Computed values

[DFT (LDA)] WSSe (space group P-3m1, trigonal), 2D sheet, layer count 4: valence band maximum below the vacuum level = 4.67 eV
[LAK] In2AlP3 (space group I-4m2), (100) surface, 8.1 Å film: valence band maximum below the vacuum level = 5.73 eV